Computed values

With PET-OMat-S (machine-learned potential), we obtain for orthorhombic LiCuHgI₄ (P222) a formation energy from the elements of -0.6 eV atom⁻¹.